Computed values

Crystal & Space group & System & Theory & Remark & Result \\
\hline
SrB2MnO6 & R-3 & neutral B-on-Mn antisite, 40-atom cell & DFT-HSE06 & - & theoretical maximum bandgap in the neighbourhood of the Fermi energy 2.363 eV; theoretical occupied-unoccupied gap 0.332 eV; net spin magnetisation per cell 8 μ_B; largest local spin magnetic moment μ_spin 2.968 μ_B \\
Al2B2P3Sb & R3m & neutral P vacancy (site 3 of 3), 32-atom cell & B1WC & doubtful & theoretical maximum bandgap in the neighbourhood of the Fermi energy 0.753 eV; theoretical occupied-unoccupied gap 0.753 eV \\